Task: estimate the DFT-r2SCAN result for O replacing N in ZrNbCN in No. 156 (x_O = 25%).
Answer: density of electronic states g(E) within roughly 0.4 eV on either side of the Fermi level 0.302 states/eV per atom

Task: estimate the DFT-PBEsol result for a neutral missing Cu atom (next to 6 Al and 6 Cu) in Ag2Cu3Al2 in No. 160 (28-atom supercell).
Answer: density of electronic states g(E) within roughly 0.4 eV on either side of the Fermi level 0.317 states/eV per atom